Computed values

Q: What does transition-state theory on optB88-vdW//r2SCAN+rVV10 give for the reaction [C5H7O2]* + Ru(cymene)(chd) → [C5H7O2]Ru(cymene)* + chd (Ru(cymene)(chd) = (1,3-cyclohexadiene)(p-cymene)ruthenium) at a full inhibitor layer of acetylacetone (enol) (bound by Hacac → C5H7O2* + ½ H2; 2.5 per nm²) on clean (0001) surface of ruthenium (10 Pa gas pressure, 1.57 nm² cell) (remark: not checked against measurements; from a constrained structure, not a true saddle; other bonds change too; the products lie above the transition state; with estimated vibrations)?
A: The log10(r_net / s⁻¹) per site at 150 °C, competing reactions neglected is -21.6, the log10(r_net / s⁻¹) per site at 250 °C, competing reactions neglected is -17.1 and the log10(r_net / s⁻¹) per site at 350 °C, competing reactions neglected is -14.1.

Task: estimate the transition-state theory on r2SCAN+rVV10 result for the reaction O-H* + Ru(EtCp)(dmpd) → O-Ru(EtCp)* + Hdmpd (Ru(EtCp)(dmpd) = (2,4-dimethylpentadienyl)(ethylcyclopentadienyl)ruthenium) on hydroxylated monoclinic ZrO2(-111), with 4.5 bridging OH per nm² (1.33 nm² cell, gas at 10 Pa) (remark: this method missed its lab check on sticking probabilities).
Answer: log10(r_net / s⁻¹) per site at 150 °C, competing reactions neglected -5.8, log10(r_net / s⁻¹) per site at 250 °C, competing reactions neglected -4.8, log10(r_net / s⁻¹) per site at 350 °C, competing reactions neglected -4.0 and log10(r_net / s⁻¹) per site at 450 °C, competing reactions neglected -3.4

Task: estimate the transition-state theory on r2SCAN+rVV10 result for HfCl4 adsorbed on a full inhibitor layer of aniline (bound by aniline → C6H6N* + ½ H2; 3.9 per nm²), less one molecule per cell, on Mo(110) with a (2×1) array of threefold-coordinated O adatoms at a coverage of 0.5 ML (in-plane cell area 1.82 nm²) (remark: not checked against measurements; it binds more strongly between the inhibitors; rates may be too high at low temperature; with estimated vibrations).
Answer: molecular desorption activation energy from the local Arrhenius slope at 250 °C 0.56 eV, log10 of the pre-exponential factor for molecular desorption in s⁻¹ at 250 °C 16.5, log10 of the molecular desorption rate constant in s⁻¹ at 150 °C 9.8, log10 of the molecular desorption rate constant in s⁻¹ at 250 °C 11.1 and log10 of the molecular desorption rate constant in s⁻¹ at 350 °C 11.9

Q: What does transition-state theory on rev-vdW-DF2//r2SCAN+rVV10 give for tricarbonyl(1,3-cyclohexadiene)ruthenium adsorbed on a full inhibitor layer of acetylacetone (enol) (bound by Hacac → C5H7O2* + ½ H2; 2.7 per nm²), less one molecule per cell, on clean (111) surface of copper (10 Pa gas pressure, 1.48 nm² cell) (remark: not checked against measurements; the inhibitors move aside, over an unknown barrier; with estimated vibrations)?
A: The log10 of the equilibrium fractional coverage by the intact molecule at 250 °C, ignoring reactions is -5.6.

Task: estimate the optB88-vdW//r2SCAN+rVV10 result for the reaction Mo(PhEt)2 → Mo(PhEt)* + PhEt (Mo(PhEt)2 = bis(ethylbenzene)molybdenum) on amorphous Al2O3 with a surface F density of 7.2 nm⁻² (in-plane cell area 2.22 nm²) (remark: r2SCAN+rVV10 missed its lab check on barriers; a higher saddle may lie on the way; a lower path may exist; one patch of a glass that a learned potential made; the saddle covers only part of the step; the slab has a lower form).
Answer: activation energy Ea referenced to the adsorbed state 2.05 eV

Q: What does ωB97M-V//r2SCAN+rVV10 give for the reaction O-[C5H10F3Si]* + MoO2Cl2 → O-MoOCl2(O[C5H10F3Si])* at a full inhibitor layer of (dimethylamino)dimethyl(3,3,3-trifluoropropyl)silane (bound by SiMe2(C2H4CF3)(NMe2) + H* → SiC5H10F3* + C2H7N; 2.1 per nm²), less one molecule per cell, on amorphous SiO2 with 4.1 OH/nm² (in-plane cell area 1.45 nm²) (remark: not checked against measurements; one patch of a glass that a learned potential made; the slab has a lower form)?
A: The ΔE‡ relative to the separated reactants is 0.92 eV, the activation energy Ea referenced to the adsorbed state is 1.71 eV and the energy change of reaction from isolated reactants to adsorbed products is -0.52 eV.

Task: estimate the ωB97M-V//r2SCAN+rVV10 result for the reaction Hf(NMe2)4 → HfC8H24N4(H)* (in which the surface's O-H bond parts, with what it took from the surface in brackets; Hf(NMe2)4 = tetrakis(dimethylamido)hafnium) at a full inhibitor layer of 1,2-ethanedithiol (bound by ethanedithiol + OH* → C2H5S2* + H2O; 3.3 per nm²), less one molecule per cell, on amorphous HfO2 with 6.7 OH/nm² (in-plane cell area 1.19 nm²) (remark: not checked against measurements; one patch of a glass that a learned potential made).
Answer: energy change of reaction from isolated reactants to adsorbed products -1.97 eV

Q: What does rev-vdW-DF2//r2SCAN+rVV10 give for pentakis(dimethylamido)tantalum adsorbed on a full inhibitor layer of butanethiol (bound by BuSH → C4H9S* + ½ H2; 6.1 per nm²), less one molecule per cell, on clean (110) surface of tungsten (in-plane cell area 1.48 nm²) (remark: not checked against measurements; the reference layer relaxed to a lower form)?
A: The E_ads of the molecule (negative = bound) is -0.58 eV.

Q: What does transition-state theory on optB88-vdW//r2SCAN+rVV10 give for the reaction MoCl5 → MoCl4* + Cl* (opening one of the surface's Si-Si bonds) on Si(110) surface with each topmost Si atom capped by one hydrogen atom (10 Pa gas pressure, 1.25 nm² cell) (remark: r2SCAN+rVV10 missed its lab check on sticking probabilities; a higher saddle may lie on the way; a spin crossing wasn't calculated; other bonds change too; with estimated vibrations)?
A: The log10[k(250 °C)/s⁻¹] for the adsorbed precursor state reacting is -1.2.

Task: estimate the rev-vdW-DF2//r2SCAN+rVV10 result for the reaction Ru(acac)2(CO)2 → RuC12H14O6* (in which the surface's O-H bond parts; Ru(acac)2(CO)2 = bis(acetylacetonato)dicarbonylruthenium) on wurtzite-type CoO(0001) surface with a bridging OH coverage of 5.7 nm⁻² (model of the native oxide of Co) (in-plane cell area 1.40 nm²) (remark: r2SCAN+rVV10 missed its lab check on barriers; a lower, reacted state exists; this method nearly closes the oxide's gap).
Answer: activation energy Ea referenced to the adsorbed state 0.85 eV

Q: What does r2SCAN+rVV10 give for Mo(CO)6 adsorbed on a full inhibitor layer of benzaldehyde (bound by benzaldehyde → benzaldehyde*; 2.2 per nm²) on clean TiN(100) (in-plane cell area 1.78 nm²) (remark: not checked against measurements; its electronic state is in doubt)?
A: The E_ads of the molecule (negative = bound) is -0.77 eV.

Q: What does transition-state theory on ωB97M-V//r2SCAN+rVV10 give for the reaction Ge-H* + Si2H6 → Ge-SiH3* + SiH4 on Ge(100) (2×1) reconstructed surface with every dimer atom capped by one H (10 Pa gas pressure, 1.28 nm² cell) (remark: r2SCAN+rVV10 missed its lab check on sticking probabilities; other bonds change too; with estimated vibrations)?
A: The log10(r_net / s⁻¹) per site at 150 °C, competing reactions neglected is -23.0, the log10(r_net / s⁻¹) per site at 250 °C, competing reactions neglected is -18.2, the log10(r_net / s⁻¹) per site at 350 °C, competing reactions neglected is -15.0 and the log10(r_net / s⁻¹) per site at 450 °C, competing reactions neglected is -12.6.

Task: estimate the HSE06-D3(BJ)//r2SCAN+rVV10 result for tricarbonyl(2,3-dimethylbutadiene)ruthenium adsorbed on 4H-SiC(0001) surface with one OH group bonded to each topmost Si (in-plane cell area 0.98 nm²) (remark: not checked against measurements; on the hexagonally stacked one of this polytype's two terraces).
Answer: E_ads of the molecule (negative = bound) -0.62 eV

Q: What does rev-vdW-DF2//r2SCAN+rVV10 give for the reaction C6H9* + H2 → hexyne + H* at a full inhibitor layer of 3-hexyne (bound by hexyne → C6H9* + H*; 2.6 per nm²) on clean (001) surface of C54-TiSi2 (in-plane cell area 1.57 nm²) (remark: r2SCAN+rVV10 missed its lab check on layers' densities and losses; other bonds change too; the slab has a lower form)?
A: The energy change of reaction from isolated reactants to adsorbed products is -0.29 eV, the reaction energy between isolated reactants and isolated products is 1.70 eV and the desorption energy of the gaseous by-product is 2.00 eV.